Calculated properties

- rhombohedral indium gallium zinc oxide (ZnInGaO4) (R3m), Zr_{In}, ordered model, q = +1, n_def = 1×10²⁰ cm⁻³, without phonon-carrier scattering: PBEsol (partly with r2SCAN force constants) + T-matrix and Boltzmann transport (remark: the same calculation in r2SCAN missed its lab check on dopants that give free carriers; the defect's scattering is probably a little low; the change in the bonds probably reaches beyond the atoms calculated; the real, disordered material conducts heat much less well) lattice thermal conductivity at 300 K (along c) 16.2 W/(m K)